Simulation summary

1. Mg2CdZn2S5 (I-4m2, tetragonal): PET-MAD-S 1.6+D3(BJ) (machine-learned potential) (remark: without LO-TO splitting) highest Γ-point phonon frequency 424 cm^-1
2. ZrPdLi (Fmm2): GGA-PBEsol near-Fermi-level density of states (DOS, window half-width ≈ 0.4 eV) 0.730 states/eV per atom, maximum zone-centre vibrational frequency of the computational cell 465.0 cm^-1
3. Lu4Au3Li (P4/mmm, tetragonal), on the lattice of Y4Au3Li: PET-OMat-S (machine-learned potential) lowest zone-centre optic mode frequency (negative when imaginary) 24.23 cm^-1
4. Ba4Y3LuO10 (Cm, monoclinic), -2% biaxial strain in the (010) plane: PET-OMat-S (machine-learned potential) E_strain 6.630 meV/atom, ⟨σ_∥⟩ (tension positive) -2.925 GPa
5. Ge5Si3 (R3m): GFN1-xTB (tight binding) average volume per atom 23.5 Å³/atom
6. CrNiSe2 (P-31m, trigonal): PBEsol+SOC (remark: not the ground state) net magnetization 0.71 Bohr magnetons per atom
7. MnHfSb2 (P-3m1, trigonal): GGA-PBEsol average volume per atom 21.3 Å³/atom
8. Sn3Ge4C (P3m1), at 3 GPa: r²SCAN average volume per atom 23.0 Å³/atom